Calculated properties

Q: What does DFT-LDA give for InAlBSb3 (Cc)?
A: The longitudinal sound speed in the polycrystalline material is 4.467 km/s, the aggregate shear-wave velocity VS is 2.556 km/s and the ΘD (elastic) is 286.2 K.

Q: What does DFT (PBEsol) give for BeHg3S4 (P-43m) (at 1 GPa)?
A: The threshold energy for strong absorption (10 per micrometer) is 2.092 eV, the 589 nm reflectivity is 30.46 %, the n at 589 nm is 3.390, the imaginary refractive index (589 nm) is 0.476, the n at 193 nm is 2.156 and the imaginary refractive index (193 nm) is 1.564.

Task: estimate the PET-MAD-S 1.6+D3(BJ) (machine-learned potential) result for K3InF6 (I4/m) (remark: without LO-TO splitting).
Answer: top zone-centre optical mode 505 cm-1

Task: estimate the DFT (PBEsol) result for Hf4TeSe3 (P1).
Answer: energy relative to the C2 ordering -7.944 meV/atom